1. As on Si's site near the interface of pseudomorphic Si0.75Ge0.25 on Si(001), 2.0 Å into the Si from interface 1, at a site bonded to 4 Si: TASK (remark: one site in one model; shallow levels aren't counted) stable charge across the gap of Si0.75Ge0.25 1 e
2. a-GaZnO (Ga:Zn = 2:1), O atom (bonded to 3 Ga; 2.43 Å from the defect) at an O vacancy holding two H (charge +2; as one H on metal and a hydroxyl; the missing O was bonded to 2 Ga and 2 Zn; nearest metals Ga at 1.9 Å, Zn at 1.9 Å, Ga at 2.4 Å, Zn at 2.5 Å and Zn at 3.3 Å): DFT-r2SCAN (remark: not checked against measurements; a learned potential made the glass; without the cell's charged background, about 0.2 eV higher per unit of positive charge; with the core hole its sign may differ) initial-state O 1s binding-energy shift (relative to its element's mean in the defect-free film) -0.34 eV, initial-state O 1s binding-energy shift (relative to the same atom without the defect) 0.35 eV